Calculated properties

| compound | symmetry | functional | mean energy of the longitudinal polar phonons [meV] | electronic permittivity behind the polarons | static permittivity behind the polarons |
|---|---|---|---|---|---|
| Zn3Li2O4 | I-43m, cubic | r2SCAN | 63 | 3.75 | 9.6 |